Task: estimate the r2SCAN result for Pb2TcO4 (I4/mmm).
Answer: average volume per atom 14 Å³/atom

Task: estimate the HSE06 result for AgCNSe (Pnnm) ((010) in-plane biaxial strain of -1.2%).
Answer: calculated Eg 3.1 eV

Task: estimate the PBEsol result for BeZn3Se4 (I-42m).
Answer: average volume per atom 21 Å³/atom

Task: estimate the HSE06 result for Mg4Ta2Pd3Pt3 (P4/mmm).
Answer: formation enthalpy -0.8 eV atom⁻¹

Q: What does PBEsol give for RhGa2Al6 (P-62m)?
A: The frequency of the lowest Γ-point optical mode (negative values denote imaginary frequencies) is 93.49 cm⁻¹.

Task: estimate the PBEsol result for Co7Pt (Fmm2).
Answer: calculated density 11.43 g/cm3, average nearest-neighbor distance ⟨dNN⟩ 2.460 Å, lattice parameter a 5.022 Å, unit-cell parameter b 8.074 Å, length of lattice vector c 8.704 Å and avg. NN distance at the Co site (12 neighbors) 2.497 Å

Q: What does PBEsol give for RbIn2TiCl6 (R3)?
A: The near-Fermi-level density of states (DOS, window half-width ≈ 0.2 eV) is 0.668 states/eV per atom, the spin polarisation of the electronic states near the Fermi level is 100 % and the max. atomic spin moment ms is 0.872 μ_B.

Task: estimate the PBEsol result for YSc2ZnN (P4/mmm) (remark: without LO-TO splitting).
Answer: maximum zone-center phonon frequency (no LO-TO splitting) 457 cm⁻¹

Q: What does PBEsol give for Mn2CoAl (F-43m) ((110) in-plane biaxial strain of +0.75%) (remark: doubtful)?
A: The average volume per atom is 11 Å³/atom.

Task: estimate the DD-RSH-CAM result for CO2 (P42/mnm).
Answer: calculated Eg 12.0 eV

Task: estimate the HSEsol result for Sc2S2Se (R-3m).
Answer: calculated Eg 2.6 eV

Q: What does PBEsol give for CsBrF2 (R-3m)?
A: The electron effective mass is 1.18 mₑ.

Task: estimate the optPBE-vdW result for GdPd2Si2 (I4/mmm) (-1.5% uniaxial strain along [001]).
Answer: magnetization M 1.4 μB/atom

Task: estimate the r2SCAN result for Ti3ZrBi2P2 (P3m1).
Answer: near-Fermi-level density of states (DOS, window half-width ≈ 0.2 eV) 0.366 states/eV per atom, polycrystalline shear modulus in the Voigt-Reuss-Hill approximation 67.11 GPa, modulus of elasticity (Hill average) 167.6 GPa, elastic constant C11 177.8 GPa, elastic constant C12 69.35 GPa and elastic constant C13 81.10 GPa

Q: What does PET-OMat-S (machine-learned potential) give for Sr2Rh2Ru (Immm)?
A: The bulk elastic modulus is 74 GPa.

Q: What does PBEsol give for Hg2STe (R3m)?
A: The average volume per atom is 30 Å³/atom.

Task: estimate the rev-vdW-DF2 result for NaCaTlGe (F-43m) (remark: without LO-TO splitting).
Answer: maximum zone-center phonon frequency (no LO-TO splitting) 175 cm⁻¹

Q: What does PET-OMat-S (machine-learned potential) give for MnV5B8 (C2) ((100) in-plane biaxial strain of -1.5%)?
A: The strain energy Es is 8.408 meV atom⁻¹ and the direction-averaged in-plane stress σip (positive for tension) is -10.90 GPa.

Q: What does MACE-MPA-0+D3(BJ) (machine-learned potential) give for SnGe4SiN8 (Pm) (under +1.8% shear between [100] and [010])?
A: The strain energy Es is 0.560 meV atom⁻¹ and the shear stress τ is 0.777 GPa.

Q: What does HSE06 give for RhHf (Pm-3m)?
A: The near-Fermi-level density of states (DOS, window half-width ≈ 0.2 eV) is 0.569 states/eV per atom and the avg. Fermi velocity vF is 8.827 10⁵ m/s.

Q: What does PBEsol give for Sr3Cd2P4 (C2/m)?
A: The formation enthalpy is -0.8 eV atom⁻¹.

Q: What does r2SCAN give for Cs2Pb2AsP (R3m)?
A: The average volume per atom is 37 Å³/atom.

Task: estimate the HSEsol result for ZnTl3AsSe4 (P1) (+1% biaxial strain in the (001) plane, other dimensions held).
Answer: calculated Eg 0.7 eV

Task: estimate the GFN1-xTB (tight binding) result for In2PAs (Pm).
Answer: frequency of the lowest Γ-point optical mode (negative values denote imaginary frequencies) 21.18 cm⁻¹

Q: What does PBEsol give for GaAl3As4 (R3m) ((0001) in-plane biaxial strain of -2%)?
A: The strain energy Es is 9.527 meV atom⁻¹ and the direction-averaged in-plane stress σip (positive for tension) is -3.381 GPa.

Q: What does r²SCAN+SOC give for Au2ZnGa3 (P4_2/mcm)?
A: The average volume per atom is 18 Å³/atom.

Task: estimate the LDA result for tantalum heminitride (P-31m).
Answer: average volume per atom 13 Å³/atom

Task: estimate the PBEsol result for AuCu5 (Pmmn) (ε_[001] = +1.5%, uniaxial).
Answer: average volume per atom 12 Å³/atom

Q: What does DD-RSH-CAM give for Sr2HfSnO6 (C2/m) (at p = 10 GPa)?
A: The calculated minimum direct band gap is 7.848 eV.

Task: estimate the N12 result for Fe3Ir2PdNi6 (Pmm2).
Answer: magnetization M 1.0 μB/atom

Task: estimate the rVV10 result for C6H9TlF3NO (P2_1/c).
Answer: formation enthalpy -0.6 eV atom⁻¹

Q: What does PBEsol give for ZrCo2In (Fm-3m)?
A: The θD^el is 398.3 K.